[r²SCAN with HSE06 band edges] CaMg2As2 (P-3m1), Co on Mg's site, in the growth that favours it most: ΔE_f(q = +2) with the Fermi energy at the VBM = 1.22 eV, ΔE_f(q = +1) with the Fermi energy at the VBM = 0.79 eV, ΔE_f(q = 0) with the Fermi energy at the VBM = 0.64 eV, ΔE_f(q = -1) with the Fermi energy at the VBM = 1.80 eV, ΔE_f(q = -2) with the Fermi energy at the VBM = 4.19 eV
[r²SCAN+rVV10 with HSE06 band edges] InSiS₃ (C2/m), P(S) center, 4i site at (0.31, 0, 0.11), under the growth conditions most favorable for the defect: ΔE_f(q = +3) with the Fermi energy at the VBM = -0.06 eV, ΔE_f(q = +2) with the Fermi energy at the VBM = 0.44 eV, ΔE_f(q = +1) with the Fermi energy at the VBM = 0.24 eV, ΔE_f(q = 0) with the Fermi energy at the VBM = 1.07 eV, ΔE_f(q = -1) with the Fermi energy at the VBM = 2.02 eV